Calculated properties

Formula & Space group & Functional & Remark & Mean high-frequency relative permittivity & Zero-frequency electronic refractive index (directional average) \\
\hline
Ga₂TaAsO₈ & No. 65 & EV93 & - & 4.677 & 2.163 \\
SrAg₂Se₂ & No. 164 & N12 & doubtful & 9.319 & 3.053 \\